Simulation summary

## monoclinic hafnium(IV) oxide, aluminum replacing hafnium neighboring lithium in an interstitial position
r2SCAN meta-GGA results
binding energy (positive if they attract) (Al_Hf(0) + Li_i(+1) → Al_Hf–Li_i(+1)): 0.95 eV
binding energy (positive if they attract) (Al_Hf(-1) + Li_i(+1) → Al_Hf–Li_i(0)): 1.12 eV